Calculated properties

When an O atom (bonded to 2 Ga and 1 Zn; 3.40 Å from the defect) at interstitial H (charge -1; as H on metal; nearest metals Ga at 1.6 Å, Zn at 2.5 Å, Zn at 2.8 Å, Ga at 3.1 Å and Ga at 3.2 Å) in a-InGaZnO4 model prepared by cooling at 270 K/ps is calculated with HSE06 on r2SCAN geometries (remark: such values missed their lab check; a learned potential made the glass; usually not the lowest form at this charge), the quadrupole coupling C_Q of ¹⁷O is 6.19 MHz.